First-principles data

Pb2RuMgO6 (C2/m)
functional: mBEEF
D(E) averaged from about 0.4 eV below to about 0.4 eV above E_F: 0.242 states/eV per atom
spin polarization near the Fermi level: 63.22 %
maximum site-projected spin moment: 1.535 μ_B